DFT results

Calculations on Al incorporated on the Mg sublattice in tilasite (CaMg(AsO4)F) (growth conditions giving the lowest defect formation energy) with r²SCAN with HSE06 band edges yield a formation energy with Fermi level in mid gap of -0.20 eV.